## tetragonal RbIF₄ (I4/mcm)
r²SCAN+rVV10 results
theoretical density: 3.93 g/cm3
decomposition energy ΔE_d (compound minus competing phases): 18 meV per atom
atomisation energy per atom: 3.05 eV/atom

## monoclinic BaSeO₃ (P2₁/m)
r2SCAN results
theoretical density: 5.02 g/cm3
decomposition energy ΔE_d (compound minus competing phases): -140 meV per atom
atomisation energy per atom: 4.68 eV/atom

## 2H-MoSe₂
optB86b-vdW results
theoretical density: 6.85 g/cm3
decomposition energy ΔE_d (compound minus competing phases): -268 meV per atom
lab value: density = 6.9 g/cm³ (2H)

## orthorhombic ThTc (Cmcm)
PBE results
theoretical density: 11.81 g/cm3
atomisation energy per atom: 6.63 eV/atom
DOS at the Fermi level: 1.72 per eV per atom

## rhombohedral La₃Th₂C₃ (R-3m)
r²SCAN+rVV10 results
theoretical density: 7.61 g/cm3
atomisation energy per atom: 6.33 eV/atom
DOS at the Fermi level: 0.55 per eV per atom

## orthorhombic Cs₂GeI₄ (Fmm2)
r²SCAN+rVV10 results
theoretical density: 4.34 g/cm3
decomposition energy ΔE_d (compound minus competing phases): 14 meV per atom
atomisation energy per atom: 2.80 eV/atom

## monoclinic K₄Na₅Lu₉O₁₈ (C2/m)
PBEsol results
theoretical density: 7.05 g/cm3

## tetragonal CaMn₄Al₈ (I4/mmm)
r2SCAN results
theoretical density: 3.86 g/cm3
decomposition energy ΔE_d (compound minus competing phases): 17 meV per atom
atomisation energy per atom: 3.65 eV/atom
DOS at the Fermi level: 0.44 per eV per atom

## YbAu4 (I4/m)
r²SCAN+rVV10 results
theoretical density: 17.10 g/cm3
DOS at the Fermi level: 1.26 per eV per atom

## monoclinic CuAuO₂ (C2/m)
r2SCAN results
theoretical density: 9.57 g/cm3
decomposition energy ΔE_d (compound minus competing phases): 24 meV per atom
atomisation energy per atom: 3.71 eV/atom
DOS at the Fermi level: 0.47 per eV per atom

## K4ZnBeO4 (I222)
r2SCAN results
theoretical density: 3.20 g/cm3
decomposition energy ΔE_d (compound minus competing phases): 49 meV per atom
atomisation energy per atom: 3.70 eV/atom

## orthorhombic BiI₃ (Cmcm)
optB86b-vdW results
theoretical density: 6.28 g/cm3
decomposition energy ΔE_d (compound minus competing phases): 62 meV per atom
lab value: BiI3 (R-3): density = 5.64 g/cm³ (printed as specific gravity)

## rhombohedral In₄SnGe₃O₁₄ (R-3m)
r2SCAN results
theoretical density: 7.03 g/cm3
atomisation energy per atom: 4.75 eV/atom

## orthorhombic AcInSi (Imma)
r2SCAN results
theoretical density: 7.40 g/cm3
decomposition energy ΔE_d (compound minus competing phases): 12 meV per atom
atomisation energy per atom: 4.15 eV/atom
DOS at the Fermi level: 0.22 per eV per atom

## tetragonal CsOs₄P₃ (P4/mmm)
PBE results
theoretical density: 10.22 g/cm3
decomposition energy ΔE_d (compound minus competing phases): 230 meV per atom
atomisation energy per atom: 5.70 eV/atom
DOS at the Fermi level: 0.79 per eV per atom

## tetragonal HfPt₂ (I4/mmm)
r2SCAN results
theoretical density: 18.40 g/cm3
decomposition energy ΔE_d (compound minus competing phases): 63 meV per atom
DOS at the Fermi level: 0.49 per eV per atom

## Ag3AsS4 (Pmn21)
r2SCAN results
theoretical density: 4.84 g/cm3
decomposition energy ΔE_d (compound minus competing phases): -2 meV per atom
atomisation energy per atom: 3.06 eV/atom

## trigonal HfBrCl (P3m1)
r²SCAN+rVV10 results
theoretical density: 7.27 g/cm3
decomposition energy ΔE_d (compound minus competing phases): 51 meV per atom
atomisation energy per atom: 4.75 eV/atom

## K2ZnO2 (Ibam)
r2SCAN results
theoretical density: 3.49 g/cm3
decomposition energy ΔE_d (compound minus competing phases): -18 meV per atom
atomisation energy per atom: 3.24 eV/atom
lab value: density = 3.36 g/cm³ (single crystal, directly measured, not X-ray)

## Li2PbZn3Cl12 (P2/m)
rev-vdW-DF2 results
theoretical density: 3.24 g/cm3
decomposition energy ΔE_d (compound minus competing phases): 37 meV per atom

## NaScSe2 (R-3m)
r2SCAN results
theoretical density: 4.08 g/cm3
decomposition energy ΔE_d (compound minus competing phases): -137 meV per atom
atomisation energy per atom: 4.38 eV/atom

## tetragonal CsNi₂Sb₂ (I4/mmm)
r2SCAN results
theoretical density: 5.97 g/cm3
decomposition energy ΔE_d (compound minus competing phases): 70 meV per atom
atomisation energy per atom: 3.29 eV/atom
DOS at the Fermi level: 0.51 per eV per atom

## hexagonal LiLaBi (P6₃/mmc)
r²SCAN+rVV10 results
theoretical density: 7.28 g/cm3
decomposition energy ΔE_d (compound minus competing phases): -5 meV per atom
atomisation energy per atom: 3.70 eV/atom
DOS at the Fermi level: 0.51 per eV per atom

## rhombohedral YOF
r²SCAN+D4 results
theoretical density: 5.26 g/cm3
decomposition energy ΔE_d (compound minus competing phases): -29 meV per atom
lab value: density = 5.23 g/cm³ (rhombohedral, powder, X-ray density, X-ray diffraction)